Computed values

- MoTe2, sheet, +1% biaxial strain in its plane: LAK ionization energy 5.0 eV
- ordered SnS1.5Se0.5, two-dimensional (2D) nanosheet: HSE06@PBE (remark: doubtful) ionization energy 6.7 eV
- ordered MoS1.5Se0.5, two-dimensional (2D) nanosheet, in-plane strain: -1%, biaxial: LDA (remark: doubtful) ionization energy 5.7 eV
- PbO (lead(II) oxide), two-dimensional (2D) nanosheet: PBE ionization energy 4.5 eV
- Ge2SiP3, sheet, +1.5% biaxial strain in its plane: HSE06@PBE ionization energy 6.1 eV
- ordered PbS0.5Se0.5, two-dimensional (2D) nanosheet, in-plane strain: +0.5%, biaxial: PBEsol (remark: doubtful) ionization energy 4.4 eV
- GeWTe3, sheet: PBEsol ionization energy 4.4 eV
- HfZrSnSe6, two-dimensional (2D) nanosheet: PBEsol ionization energy 5.7 eV